First-principles data

With Stillinger-Weber (force field), we obtain for Cd3Zn5S6Te2 [P3m1] an arithmetic mean of the Voigt and Reuss shear moduli of 37.64 GPa, a Young's modulus (Voigt–Reuss–Hill average) of 98.60 GPa, an elastic constant C11 of 154.7 GPa, an elastic constant C12 of 67.44 GPa, an elastic constant C13 of 52.85 GPa and an elastic constant C33 of 128.3 GPa.
With PET-OMat-S (machine-learned potential), we obtain for PtAgCuAl [Pmmm] an arithmetic mean of the Voigt and Reuss shear moduli of 40.84 GPa, a Young's modulus (Voigt–Reuss–Hill average) of 112.0 GPa, a Poisson's ratio νH in the Hill approximation of 0.372, a polycrystalline longitudinal sound velocity of 4.249 km s⁻¹, a transverse wave speed cT in a polycrystalline solid of 1.920 km s⁻¹ and a Debye temperature from elastic constants of 262.9 K.
With MACE-MPA-0 (machine-learned potential), we obtain for Ti13Fe3 [Amm2] an arithmetic mean of the Voigt and Reuss shear moduli of 36.31 GPa, a Young's modulus (Voigt–Reuss–Hill average) of 98.76 GPa, a Poisson's ratio νH in the Hill approximation of 0.360, a polycrystalline longitudinal sound velocity of 5.590 km s⁻¹, a transverse wave speed cT in a polycrystalline solid of 2.616 km s⁻¹ and a Debye temperature from elastic constants of 352.1 K.
With PET-OMAD-S (machine-learned potential), we obtain for Pb3In2Mg3 [Immm, #71] an arithmetic mean of the Voigt and Reuss shear moduli of 8.21 GPa, a Young's modulus (Voigt–Reuss–Hill average) of 23.07 GPa, a Poisson's ratio νH in the Hill approximation of 0.406, a polycrystalline longitudinal sound velocity of 2.612 km s⁻¹, a transverse wave speed cT in a polycrystalline solid of 1.041 km s⁻¹ and a Debye temperature from elastic constants of 119.5 K.
With SevenNet-0 (machine-learned potential), we obtain for Co7Au [Fm-3m] (remark: doubtful: the cell is unstable against strain in DFT) an arithmetic mean of the Voigt and Reuss shear moduli of 56.65 GPa, a Young's modulus (Voigt–Reuss–Hill average) of 154.2 GPa, an elastic constant C11 of 228.9 GPa, an elastic constant C12 of 162.3 GPa, an elastic constant C44 of 80.93 GPa and a Poisson's ratio νH in the Hill approximation of 0.361.
With PBEsol+D3(BJ), we obtain for Zn4CdS2Se3 [I-4m2, #119] an arithmetic mean of the Voigt and Reuss shear moduli of 26.17 GPa, a Young's modulus (Voigt–Reuss–Hill average) of 70.19 GPa, an elastic constant C11 of 112.6 GPa, an elastic constant C12 of 41.05 GPa and an elastic constant C13 of 63.95 GPa.
With SevenNet-l3i5+D3(BJ) (machine-learned potential), we obtain for BaYLiSSe2 [Cmcm] an arithmetic mean of the Voigt and Reuss shear moduli of 26.39 GPa, a Young's modulus (Voigt–Reuss–Hill average) of 66.91 GPa, a Poisson's ratio νH in the Hill approximation of 0.268, a polycrystalline longitudinal sound velocity of 4.197 km s⁻¹, a transverse wave speed cT in a polycrystalline solid of 2.364 km s⁻¹ and a Debye temperature from elastic constants of 268.5 K.
Calculations on Mo4Ti3Nb2 [P-3m1, #164] with MACE-MPA-0 (machine-learned potential) yield an arithmetic mean of the Voigt and Reuss shear moduli of 54.81 GPa, a Young's modulus (Voigt–Reuss–Hill average) of 149.4 GPa, an elastic constant C11 of 258.1 GPa, an elastic constant C12 of 138.6 GPa, an elastic constant C13 of 147.9 GPa and an elastic constant C33 of 246.8 GPa.
With PET-OMat-S (machine-learned potential), we obtain for CoRu2Ag [P4/mmm] an arithmetic mean of the Voigt and Reuss shear moduli of 68.49 GPa, a Young's modulus (Voigt–Reuss–Hill average) of 182.4 GPa, an elastic constant C11 of 297.4 GPa, an elastic constant C12 of 125.4 GPa, an elastic constant C13 of 144.9 GPa and an elastic constant C33 of 214.0 GPa.
With PET-OMat-S (machine-learned potential), we obtain for Ru2LuGeC [Cmcm, #63] an arithmetic mean of the Voigt and Reuss shear moduli of 50.41 GPa, a Young's modulus (Voigt–Reuss–Hill average) of 137.6 GPa, a Poisson's ratio νH in the Hill approximation of 0.364, a polycrystalline longitudinal sound velocity of 4.869 km s⁻¹, a transverse wave speed cT in a polycrystalline solid of 2.250 km s⁻¹ and a Debye temperature from elastic constants of 303.3 K.
Calculations on GaCuY [C2/m, #12] with SevenNet-0 (machine-learned potential) yield an arithmetic mean of the Voigt and Reuss shear moduli of 18.05 GPa, a Young's modulus (Voigt–Reuss–Hill average) of 50.02 GPa, a Poisson's ratio νH in the Hill approximation of 0.386, a polycrystalline longitudinal sound velocity of 3.894 km s⁻¹, a transverse wave speed cT in a polycrystalline solid of 1.680 km s⁻¹ and a Debye temperature from elastic constants of 210.9 K.
Calculations on Mn2Fe2Co3 [R3m] with MEAM (force field) yield an arithmetic mean of the Voigt and Reuss shear moduli of 61.58 GPa, a Young's modulus (Voigt–Reuss–Hill average) of 166.0 GPa, an elastic constant C11 of 275.0 GPa, an elastic constant C12 of 132.4 GPa, an elastic constant C13 of 129.8 GPa and an elastic constant C33 of 306.5 GPa.